Simulation summary

Formula, Symmetry, Case, experiment, Theory, Remark, Result
Ga3Al2BAs6, C2, "neutral Ga vacancy (site 2 of 3), 72-atom cell", -, WC, -, calculated widest gap near the Fermi level 0.648 eV; calculated gap between filled and empty levels 0.000 eV
K5LiSb2, R-3m, "(10-10) surface, 5.1 Å film", -, hybrid DFT (HSE06), -, ionization energy 2.05 eV
YSiTe3, P-31m, "sheet, 1 layer", -, HSE06+D3, -, calculated band gap 1.65 eV
NaCdAs, Pnma, "(001) surface, 12.0 Å film", -, DFT (PBEsol), -, work function 3.27 eV
Zr2TiAl3, P63/mmc, "(10-10) surface, 14.0 Å film", -, rev-vdW-DF2, doubtful: it includes the strain energy of another functional's geometry, surface energy 1.77 J/m²
As1 La1 Sb1 Y1, R3m, "(11-20)-oriented surface, 4.3 Å thin film", -, AM05, -, electron affinity 3.04 eV
C3 Nb1 Ta3 V2, Cm, "neutral interstitial vanadium, 27-atom simulation cell, with respect to the elemental phases", -, r2SCAN+SOC, doubtful: it includes the strain energy of another functional's geometry, formation energy 4.18 eV
Al1 As1 In3 P1 Sb2, Amm2, -, -, hybrid DFT (HSE06), -, volume 29.3 Å³ per atom
Ge3 Si1, R3m, "aluminum dopant on a germanium site (Al_Ge) (site 1 of 6), site fraction 1/24", -, hybrid DFT (HSE06), doubtful: it includes the strain energy of another functional's geometry, substitution energy 0.55 eV
Ba1 Mg5 Pt2, Immm, "(010)-oriented surface, 8.2 Å thin film", -, DFT (LDA), doubtful: it includes the strain energy of another functional's geometry, surface energy 0.83 J/m²
In1 S4 Sb1, P2/m, "isolated sheet, 3 layers thick", -, hybrid DFT (HSE06), -, calculated band gap 1.15 eV
Al1 Ga1 Sb2, Pmn2_1, "(100)-oriented surface, 4.3 Å thin film", -, hybrid DFT (HSE06), -, calculated smallest direct gap 2.042 eV
N1 Nb3, Pnma, "(001)-oriented surface, 8.1 Å thin film", -, PET-OMat-S (machine-learned potential), -, surface energy 2.23 J/m²
Ga1 In1 Se1 Ti6, F-43m, -, -, DFT (r2SCAN), -, formation energy -0.38 eV per atom
Al1 Ca2 Cu1 Zn2, Cmcm, -, -, PET-MAD-S 1.6 (machine-learned potential), -, shear modulus (Hill average) 36.94 GPa; Young's modulus (Hill average) 90.63 GPa; highest zone-centre vibration of the computed cell 263.2 cm⁻¹; energy of mixing from Ca2Zn3Al and Ca2Cu3Al in the P63/mmc structure -5.108 meV/atom; Poisson's ratio (Hill average) 0.227; longitudinal speed of sound in a polycrystal 4.910 km/s
Al1 Co2 Mn1, Fm-3m, -, -, SOGGA, -, density of states within about 0.4 eV of the Fermi level 0.715 states/eV per atom; spin polarisation near the Fermi level 68.29 %; largest spin moment on one atom 2.596 μB
Cu1 Ga5 Te8, C2, "neutral gallium vacancy (V_Ga) (site 1 of 4), 42-atom simulation cell, with respect to the elemental phases", -, DFT (PBEsol), doubtful, formation energy 1.89 eV
Co1 Ti1, Pnma, -, -, r2SCAN+rVV10, -, volume 12.9 Å³ per atom
Ag2 Mn1 S4 Si1, I-42m, -, -, DFT (PBEsol), -, bulk modulus 71 GPa
Co, R-3m, "(0001) surface, 14.7 Å film", "Co (Fm-3m): mean surface energy = 2.282 J/m² (high temperature, near melting point)", DFT (r2SCAN), -, surface energy 2.27 J/m²
Mo3 Nb1 V1, Cmcm, "(001)-oriented surface, 8.8 Å thin film", -, DFT (r2SCAN), -, work function 4.49 eV
6R-TaSe2, -, "lanthanum dopant on a tantalum site (La_Ta) (site 1 of 2), site fraction 1/8", -, rVV10, "doubtful: the cells may differ in a second way, such as a distortion that only some of them made, so their differences needn't come from the stated change", density of states within about 0.4 eV of the Fermi level 0.513 states/eV per atom
NiAgS4, P2/c, "neutral Ag vacancy, 24-atom cell", -, hybrid DFT (HSE06), -, density of states within about 0.4 eV of the Fermi level 0.432 states/eV per atom
F4 K1 Mn1, P2_1/c, "(010)-oriented surface, 3.8 Å thin film", -, hybrid DFT (HSE06), -, surface energy 0.28 J/m²
AgCu2Sn4, R-3m, "(10-11) surface, 11.2 Å film", -, DFT (r2SCAN), doubtful, density of states within about 0.2 eV of the Fermi level 0.403 states/eV per atom
FeSi, Pm-3m, -, "FeSi (P213): formation enthalpy = -80.3 kJ/mol, or -0.416 eV/atom (298 K)", DFT (PBEsol), -, formation energy -0.64 eV per atom
Au13Cu3, Amm2, "Hg substituting for Au (site 4 of 7), 1 in 26", -, DFT (r2SCAN), -, lattice constant a 7.994 Å; lattice constant b 8.018 Å; lattice constant c 8.309 Å; mean distance from the doped site to its 12 nearest neighbours 2.934 Å; change in volume per atom 0.610 %
Cu8 Pd1, I4/mmm, "(100)-oriented surface, 15.3 Å thin film", -, DFT (r2SCAN), -, mean distance to the nearest neighbour 2.493 Å; distance between the film's outermost nuclei 13.89 Å; shortest distance between two atoms 2.427 Å
Ag2 Pd5, C2/c, "(001)-oriented surface, 3.6 Å thin film", -, rev-vdW-DF2, doubtful: it includes the strain energy of another functional's geometry, surface energy 1.70 J/m²
Ag2 Cu3 Pt1, R3m, "(11-20)-oriented surface, 4.1 Å thin film", -, hybrid DFT (HSE06), -, density of states within about 0.2 eV of the Fermi level 0.350 states/eV per atom
C1 Nb1 Sn1 Ti1, P-6m2, "neutral carbon vacancy (V_C), 32-atom simulation cell, with respect to the elemental phases", -, DFT (PBEsol), doubtful, formation energy 2.83 eV
Hf1 S1 Se3 Ti1, C2/m, "isolated sheet, 2 layers thick", -, SOGGA, -, work function 5.40 eV